Compound  System  Functional  Remark  Result
a free-standing (101) film of 5 cation layers cut from tetragonal (P42/nmc) Hf0.5Zr0.5O2  indexed on a 3.6 × 3.6 × 5.2 Å cell, Hf and Zr in alternate planes, with 1 NH3 taken up on each face per 45 Å² cell  r2SCAN+rVV10  not checked against measurements; it may have no barrier to the lower form; only metastable  surface energy per unit area (mean of both faces, relative to the crystal and free NH3 at 0 K) 1.02 J/m²; energy measured from the monoclinic (P21/c) bulk and a reservoir of free NH<sub>3</sub> at 0 K 380.8 meV per cation; average adsorption energy E<sub>ads</sub> per NH<sub>3</sub> molecule, referenced to the clean slab (negative if favourable) -1.382 eV; ΔE above the lowest-energy configuration found for the same film 17 meV per cation
unsupported (001) nanosheet comprising 6 cationic layers of m-HfO<sub>2</sub> (P21/c)  each face losing 1 O per 26 Å² and gaining 2 Cl for every O lost  one-shot HSE06 on r2SCAN+rVV10 orbitals and geometries  not checked against measurements  surface energy per unit area (mean of both faces, relative to the crystal and free HCl and H2O at 0 K) 0.76 J/m²; energy measured from bulk monoclinic (P21/c) and reservoirs of free HCl and H<sub>2</sub>O at 0 K 209.5 meV per cation; reaction energy ΔE<sub>r</sub> of the pristine film with HCl, releasing H<sub>2</sub>O, per O replaced by 2 Cl (negative if favourable) -1.403 eV; ionization energy shift with respect to the bare film (referenced to the bulk band edge, average of both faces) 0.61 eV